DFT results

When MnAuAg in I4mm, #107 is calculated with SevenNet-l3i5 (machine-learned potential), the volume is 17.3 Å³ per atom.
We ran MACE-MPA-0 (machine-learned potential) on the neutral Pt vacancy (5-fold site) in Y$_{2}$MnPt$_{3}$Al$_{4}$ in P$\bar{4}$m2, #115 (30-atom supercell, elemental reference states) and found that its formation energy is 3.22 eV.
When a BeHg$_{2}$Te$_{3}$(100) slab in Cmc2$_{1}$, #36 (film thickness 19.6 Å) is calculated with r²SCAN, the electron affinity is 3.97 eV.
When a Fe substitutional in hcp Ag (1 out of 36) is calculated with r²SCAN-L, the density of states within about 0.4 eV of the Fermi level is 0.370 states/eV per atom, the spin polarisation near the Fermi level is -26.80 % and the largest spin moment on one atom is 3.174 μB.
We ran GGA-PBEsol on Fr2SbAs2 in C2/m and found that its mean electron effective mass is 0.42 electron masses.
We ran r²SCAN+rVV10 on a Pb$_{2}$Sn$_{2}$SeTe$_{3}$(010) slab in C2/m, #12 (film thickness 4.4 Å) and found that its ionization potential is 4.70 eV.
When SnSi$_{3}$ in Pmmn, #59 is calculated with SevenNet-l3i5 (machine-learned potential), the volume is 24.0 Å³ per atom.
We ran HSE06 on a RbTlS(11$\bar{2}$0) slab in P3m1, #156 (film thickness 8.6 Å) and found that its calculated band gap is 2.31 eV.
When Ga-site Hg (4-fold site) in Ca$_{2}$AgGa$_{3}$Al$_{4}$ in C222, #21 (1 out of 9) is calculated with r²SCAN, the substitution energy is 0.34 eV.
When Zr-site Y in Zr$_{2}$MoFe$_{3}$ in R$\bar{3}$m, #166 (1 out of 12) is calculated with HSE06 (remark: doubtful: it includes the strain energy of another functional's geometry), the substitution energy is 0.79 eV.
When N-site Cl in pyrite-type SiN$_{2}$ (1 out of 16) is calculated with r²SCAN, the substitution energy is 7.22 eV.
We ran HSE06 on Ag-site Ni (next to 9 Ag and 3 Cu) in Ag$_{2}$Cu$_{5}$Al$_{5}$ in P3m1, #156 (1 out of 8) and found that its density of states within about 0.4 eV of the Fermi level is 0.261 states/eV per atom.
When S-site Se (site 2 of 6) in Hf$_{5}$S$_{6}$Te$_{4}$ in P3m1, #156 (1 out of 18) is calculated with HSE06+D3(BJ) (remark: doubtful: it includes the strain energy of another functional's geometry), the substitution energy is 0.44 eV.
We ran r²SCAN on a (10-10) film of MgY3N (about 8 Å thick ({211} on the underlying cubic axes), with Lu for the outermost Y) and found that its work function is 3.05 eV.
We ran r²SCAN on Zn substituting for Si in YSi2 in P6/mmm (1 in 16) and found that its lattice constant a is 4.066 Å, its lattice constant c is 4.000 Å, its mean distance from the doped site to its 3 nearest neighbours is 2.364 Å and its change in volume per atom is -0.211 %.
When a neutral vanadium antisite on the Ni site in V$_{3}$Pt$_{4}$Ni in Pmmm, #47 (32-site supercell) is calculated with GGA-PBEsol, the density of states within about 0.4 eV of the Fermi level is 0.974 states/eV per atom.